Calculated properties

formula  system  method  remark  Fermi-contact hyperfine coupling a for silicon-29 [MHz]  anisotropic part b of the silicon-29 hyperfine interaction (where A∥ = a + 2b) [MHz]
silicon (Si)  pair made of an Al substitutional and an Al substitutional, charge -1, spin 1/2, about D3d symmetry, nucleus: Si with 4 Si at 2.34 to 2.36 Å, 3.89 Å from the atom with the most spin, mean of 12 alike  r2SCAN on HSE06 geometries  the isotropic part lacks core polarization  1.03  0.15